{"formula": "Mo(CO)2(ads) → Mo(CO)(ads) + CO(ads) on Mo(321)", "xc": "RPBE//rev-vdW-DF2", "remark": "this method puts whole depositions too far uphill", "surface reaction energy ΔE, each adsorbate in its own cell [eV]": 0.34}
{"formula": "the reaction CHC* → CH* + C* on Ru(10-11)", "xc": "rev-vdW-DF2", "remark": "not checked against measurements", "surface reaction energy ΔE, each adsorbate in its own cell [eV]": -1.05}